First-principles data

We ran r2SCAN+rVV10 on a statistically disordered mixed crystal of PbTeS (S content 51.4%) in Fm-3m, no. 225 and found that its mixing energy is 37.5 meV/atom, its interaction parameter is 0.300 eV per shared site, its density is 7.85 g/cm³ and its volume above Vegard's law is 0.9 %. When a random alloy of GaP0.109As0.891 in F-43m is calculated with r2SCAN, the mixing energy is 2.3 meV/atom, the interaction parameter is 0.048 eV per shared site, the density is 5.17 g/cm³ and the volume above Vegard's law is 0.0 %. We ran r2SCAN on a statistically disordered mixed crystal of Sr0.75Ba0.25WO4 in I41/a, no. 88 and found that its mixing energy is 5.5 meV/atom, its interaction parameter is 0.176 eV per shared site, its density is 6.33 g/cm³ and its volume above Vegard's law is 0.1 %. We ran r2SCAN+U on a statistically disordered mixed crystal of SrMo0.5Co0.5O3 in Pm-3m, no. 221 and found that its mixing energy is -176.8 meV/atom, its interaction parameter is -3.536 eV per shared site, its net spin moment is 0.28 μB/atom, its density is 5.70 g/cm³ and its volume above Vegard's law is 1.9 %. We ran r2SCAN on a random alloy of Lu2Ru1.25Sn0.75O7 in Fd-3m and found that its mixing energy is 8.6 meV/atom, its interaction parameter is 0.202 eV per shared site, its density is 8.62 g/cm³ and its volume above Vegard's law is 0.0 %. When a random alloy of Fe0.75Co0.25Sn2 in I4/mcm is calculated with r2SCAN, the mixing energy is 9.2 meV/atom, the interaction parameter is 0.147 eV per shared site, the density is 8.55 g/cm³ and the volume above Vegard's law is 0.5 %. When a random alloy of Sc0.233Hf0.767N in Fm-3m is calculated with r2SCAN (remark: Its Hf was calculated without spin, though such an ion may have a moment. In our three tests the state with spin was the lower, so these values may be a wrong state's), the mixing energy is -45.7 meV/atom, the interaction parameter is -0.511 eV per shared site, the density is 11.64 g/cm³ and the volume above Vegard's law is -0.2 %. When a statistically disordered mixed crystal of (Y0.979Sb0.021)2O3 in Ia-3, no. 206 is calculated with r2SCAN (remark: The cell didn't keep the structure that is given, since the atoms of one kind of site moved 0.13 Å together, so its values are those of a distorted form), the mixing energy is 3.4 meV/atom, the interaction parameter is 0.422 eV per shared site, the density is 5.04 g/cm³ and the volume above Vegard's law is -0.2 %. We ran r2SCAN on a statistically disordered mixed crystal of Ti2Al0.5Ga0.5C in P63/mmc, no. 194 and found that its mixing energy is 3.3 meV/atom, its interaction parameter is 0.052 eV per shared site, its density is 4.72 g/cm³ and its volume above Vegard's law is 0.0 %. When a statistically disordered mixed crystal of InGaP (In content 24.6%) in F-43m, no. 216 is calculated with r2SCAN+rVV10, the mixing energy is 17.6 meV/atom, the interaction parameter is 0.190 eV per shared site, the density is 4.35 g/cm³ and the volume above Vegard's law is -0.1 %. When a statistically disordered mixed crystal of BaTi0.905Sn0.095O3 in Pm-3m, no. 221 is calculated with r2SCAN (remark: The cell didn't keep the structure that is given, since the atoms of one kind of site moved 0.12 Å together, so its values are those of a distorted form), the mixing energy is -7.2 meV/atom, the interaction parameter is -0.415 eV per shared site, the density is 6.08 g/cm³ and the volume above Vegard's law is 1.8 %. When a statistically disordered mixed crystal of Ba0.65Sr0.35MoO4 in I41/a, no. 88 is calculated with r2SCAN, the mixing energy is 6.0 meV/atom, the interaction parameter is 0.157 eV per shared site, the density is 4.84 g/cm³ and the volume above Vegard's law is 0.0 %. When a statistically disordered mixed crystal of In0.945Sb0.055P in F-43m, no. 216 is calculated with r2SCAN+rVV10, the mixing energy is 13.3 meV/atom, the interaction parameter is 0.516 eV per shared site, the density is 4.73 g/cm³ and the volume above Vegard's law is -0.4 %. We ran r2SCAN+rVV10 on a statistically disordered mixed crystal of Pb0.933Ge0.067Se in Fm-3m, no. 225 and found that its mixing energy is 6.8 meV/atom, its interaction parameter is 0.220 eV per shared site, its density is 8.02 g/cm³ and its volume above Vegard's law is 0.9 %. When a statistically disordered mixed crystal of Fe0.25Zr0.75Pt3 in Pm-3m, no. 221 is calculated with r2SCAN, the mixing energy is -3.5 meV/atom, the interaction parameter is -0.074 eV per shared site, the density is 17.45 g/cm³ and the volume above Vegard's law is 0.2 %. We ran r2SCAN on a random alloy of Sr0.5Ca0.5WO4 in I41/a and found that its mixing energy is 6.3 meV/atom, its interaction parameter is 0.152 eV per shared site, its density is 6.24 g/cm³ and its volume above Vegard's law is 0.1 %.